Simulation summary

r2SCAN+rVV10 predicts that CuMnGaSe3 (space group Cm) has a ρ_calc of 5.22 g/cm3, a signed distance to the hull of all other phases (positive above) of 30 meV atom⁻¹ and an energy of cohesion of 3.78 eV atom⁻¹.

r²SCAN gives Ca5Al9 (space group R-3m) a ρ_calc of 2.34 g/cm3, a signed distance to the hull of all other phases (positive above) of 11 meV atom⁻¹, an energy of cohesion of 3.39 eV atom⁻¹ and a N(EF) of 0.45 per eV per atom.

r2SCAN+rVV10 predicts that Ba2Sb2O7 (space group Imma) has a ρ_calc of 6.48 g/cm3, a signed distance to the hull of all other phases (positive above) of 2 meV atom⁻¹ and an energy of cohesion of 5.04 eV atom⁻¹.

r²SCAN gives AgCuCdSiS4 (space group I-4) a ρ_calc of 4.44 g/cm3, a signed distance to the hull of all other phases (positive above) of 11 meV atom⁻¹ and an energy of cohesion of 3.64 eV atom⁻¹.

r²SCAN gives Nb3Co2Si (space group Fd-3m) a ρ_calc of 8.16 g/cm3, a signed distance to the hull of all other phases (positive above) of 64 meV atom⁻¹, an energy of cohesion of 5.91 eV atom⁻¹ and a N(EF) of 0.75 per eV per atom.

r2SCAN+rVV10 gives ScTe2 (space group P-3m1) a ρ_calc of 5.50 g/cm3, a signed distance to the hull of all other phases (positive above) of 160 meV atom⁻¹, an energy of cohesion of 4.12 eV atom⁻¹ and a N(EF) of 0.60 per eV per atom.

r²SCAN gives Sr2EuBiO6 (space group P21/c) a ρ_calc of 6.90 g/cm3, a signed distance to the hull of all other phases (positive above) of -32 meV atom⁻¹ and an energy of cohesion of 4.98 eV atom⁻¹.

r2SCAN+rVV10 predicts that LiAu4F5 (space group I4) has a ρ_calc of 11.48 g/cm3, a signed distance to the hull of all other phases (positive above) of 270 meV atom⁻¹ and an energy of cohesion of 3.17 eV atom⁻¹.

r2SCAN+U gives CaCrF6 (space group R-3) a ρ_calc of 2.99 g/cm3 and a signed distance to the hull of all other phases (positive above) of -20 meV atom⁻¹.

r²SCAN predicts that Y5Ti3N8 (space group R-3m) has a ρ_calc of 5.84 g/cm3, a signed distance to the hull of all other phases (positive above) of 144 meV atom⁻¹, an energy of cohesion of 6.37 eV atom⁻¹ and a N(EF) of 0.29 per eV per atom.

r²SCAN predicts that Nb2Co (space group I4/mcm) has a ρ_calc of 8.80 g/cm3, a signed distance to the hull of all other phases (positive above) of -9 meV atom⁻¹, an energy of cohesion of 5.96 eV atom⁻¹ and a N(EF) of 0.83 per eV per atom.

In the lab, RhSbAs (P21/c) shows a density of 8.55 g/cm³ (arsenopyrite, 298 K). r²SCAN predicts that RhSbAs (space group P21/c) has a ρ_calc of 8.41 g/cm3, a signed distance to the hull of all other phases (positive above) of -24 meV atom⁻¹ and an energy of cohesion of 4.18 eV atom⁻¹.

r²SCAN gives Cd5TeS4 (space group I-4m2) a ρ_calc of 5.00 g/cm3, a signed distance to the hull of all other phases (positive above) of 24 meV atom⁻¹ and an energy of cohesion of 2.68 eV atom⁻¹.

r2SCAN+U gives ZnCoF6 (space group R-3) a ρ_calc of 4.40 g/cm3 and a signed distance to the hull of all other phases (positive above) of -30 meV atom⁻¹.

r2SCAN+rVV10 predicts that TbCrSe3 (space group Pnma) has a ρ_calc of 7.18 g/cm3 and a signed distance to the hull of all other phases (positive above) of 24 meV atom⁻¹.

r²SCAN predicts that NaMg4As3 (space group R-3m) has a ρ_calc of 3.09 g/cm3, a signed distance to the hull of all other phases (positive above) of 24 meV atom⁻¹ and an energy of cohesion of 2.84 eV atom⁻¹.